Calculated properties

Crystal, Case, Theory, Remark, Result
polar orthorhombic (Pca21) ZrO2 with Sc on 6.25% of the cation sites and compensating vacancies on 1.56% of the O sites, "(001) layer under equibiaxial strain of 0%, one Zr30Sc2O63 special quasi-random cell, domain-wall-free polarization reversal through the tetragonal phase", DFT-LDA, not checked against measurements, "switching barrier 28.2 meV per formula unit; energy of the reversed state relative to the start, with the dopants left in place 3.9 meV per formula unit; spontaneous polarization (half the charge switched along c) 52.0 μC/cm²"
polar orthorhombic (Pca21) ZrO2 with Er on 6.25% of the cation sites and compensating vacancies on 1.56% of the O sites, "σ = 0, Zr30Er2O63 SQS (one configuration), homogeneous P reversal through Pbcm, O anions traversing the metal planes", HSE06 on r2SCAN+rVV10 geometries, not checked against measurements, switching barrier 165.3 meV per formula unit